First-principles data

We ran RPBE//r2SCAN+rVV10 on the reaction O-TaCl4* + H2O → O-TaCl3(OH)* + HCl (co-reactant's ligand exchange; following O-H* + TaCl5 → O-TaCl4* + HCl; the grafted Ta is bonded to one O and one OH of the surface) on low-cristobalite SiO₂(101) with 4.9 single silanol groups per square nanometre (1.63 nm² cell) (remark: r2SCAN+rVV10 missed its lab check on barriers; a lower path may exist) and found that its activation barrier relative to the adsorbed state is 0.76 eV, its transition-state energy relative to the separated reactants is -0.16 eV, its reverse reaction barrier relative to the adsorbed product state is 0.15 eV and its overall activation energy, largest rise from any state to a later one, with desorption included is 0.76 eV.